First-principles data

C2H4 adsorbed on α-cristobalite SiO2(101) with 4.9 single silanols per nm² (coverage 0.61 per nm², intact) was studied in HSE06-D3//r2SCAN+rVV10 (remark: the same calculation in r2SCAN+rVV10 missed its lab check), where its adsorption energy (negative if bound) equals -0.38 eV.